| Compound | Symmetry | System | Functional | Remark | Result |
|---|---|---|---|---|---|
| Br1 I1 Np2 O2 | Imma | - | rMS-RPBEl | doubtful | density of states within about 0.4 eV of the Fermi level 1.617 states/eV per atom; spin polarisation near the Fermi level 100 % |
| CaRhN | P42/mmc | Al substituting for Rh, 1 in 8 | HSE06 | - | density of states within about 0.4 eV of the Fermi level 0.266 states/eV per atom |
| C1 La3 Sb1 | Pm3̄m | Sr at the La position, 1 in 24 | SCAN+rVV10 | - | density of states within about 0.4 eV of the Fermi level 0.653 states/eV per atom |
| A15 Cr3Pt | Pm-3n | - | r2SCAN | - | density of states within about 0.4 eV of the Fermi level 1.333 states/eV per atom |